Simulation summary

compound, symmetry, system, method, remark, result
cleavage of the Si–Ge bond by aqueous HF2⁻ in the SiH2(GeH3)-GeH3 cluster model of SiGe, -, "+1 explicit H2O, [etchant] = 1 M, associative route", LC-ωPBE-D3(BJ)/SMD//B3LYP-D4, this method missed its lab check; a lower path may exist; with so few waters the barrier may be far off; ωB97M-V's barriers for Ge and SiGe are far above those from measured etch rates, "free energy of activation ΔG_act (25 °C, max. rise from reactants or any prior minimum) 111.0 kJ mol⁻¹; log10(k_Eyring/s⁻¹) per bond at 25 °C with 1 mol/L etchant -6.7"
aqueous-phase Si–Ge bond scission by HF + H3O⁺ in the SiGe model cluster SiH(GeH3)2-GeH3, -, "3 more waters included explicitly, 1 mol dm⁻³ etchant with its components already associated, proceeds directly with no adduct", ωB97M-V/SMD//B3LYP-D4, this method missed its lab check; a lower path may exist; ωB97M-V's barriers for Ge and SiGe are far above those from measured etch rates, "free energy of activation ΔG_act (25 °C, max. rise from reactants or any prior minimum) 133.3 kJ mol⁻¹; log10 of the per-bond transition state theory rate in s⁻¹ at 25 °C with 1 M preformed etchant complex -10.6"
"AlP:C (F-43m, N_C = 3.8×10²⁰ cm⁻³, 1.56% of P sites)", -, "neutral dopants on a regular lattice, r2SCAN cell of the dopant-free crystal, SOC off", LAK on r2SCAN geometries, not checked against measurements, rigid-band Fermi energy measured downward from the valence band edge of the dopant-free host at matched hole density 0.080 eV; D(EF) for rigid bands of the pure host at matched hole density 7e+21 per eV per cm³
clean (0001) surface of ruthenium, -, "band of the symmetric C-H stretch of CH2 bonded to C and Zn (one mode per cell) at the reacting site after the step ZnEt2 → ZnEt* + Et*, simulation cell of 1.0 nm²", PBEsol, not checked against measurements; the product may have lower forms, IR intensity per cell from the dynamic dipole normal to the surface 3.1 km/mol
TiN, Fm-3m, "(243) surface, unreconstructed, vicinal to N-ended (111), second lowest-energy edge termination in PBEsol at midway chemical potentials, whose least coordinated atom is N with 2 neighbours, stoichiometric", r2SCAN+rVV10 on rescaled PBEsol geometries, "not checked against measurements; a single point with large forces left, so relaxing it would change the energy; may include a rearrangement that the flat terrace's cell can't make", E_surf (chemical potentials midway between the pure elements' limits) 3.8 J m-2
NiSi2, #225, "nitrogen trapped by the silicon vacancy, N coordinated by 3 Si and 1 Ni", RPBE on rescaled r2SCAN geometries, not checked against measurements, "Eb of interstitial N to the vacancy (no ZPE, Eb > 0 for attraction) 0.25 eV; zero-point-corrected vacancy binding energy E_bind of interstitial N (ZPE from r2SCAN, positive when binding is favorable) 0.25 eV"
"MgZnO2(Pmc21):Zr_Zn 6.25%, 1.3×10²¹ cm⁻³", -, "ordered alloy, periodic array of neutral dopants, at the undoped r2SCAN lattice, site symmetry m", r2SCAN, not checked against measurements, mean nearest-neighbour distance of zirconium 2.038 Å; smallest first-neighbour distance around zirconium 1.964 Å; length of the longest bond between zirconium and its nearest neighbours 2.097 Å; Zr displacement from the substitutional site 0.21 Å; average nearest-neighbor distance of the replaced atom in the undoped crystal 1.982 Å
hexagonal La2O3, -, "scandium substitutional on lanthanum, spin magnetic moments of 1 and 0 μB in charge states +1 and 0, respectively", HISS, -, mass-weighted displacement ΔQ between charge states +1 and 0 3.49 amu^½ Å; maximum displacement of any atom between the q = +1 and q = 0 geometries 0.15 Å